Calculated properties

According to r2SCAN, Bi impurity at the Σ5 (210)[001] symmetric tilt grain boundary in face-centered cubic Al (on the Al site under the strongest compression, 1 solute/0.89 nm²) (remark: this method missed its lab check) has an E_seg vs. substitutional solute in bulk Al (E_seg < 0: segregation favored) of -0.07 eV.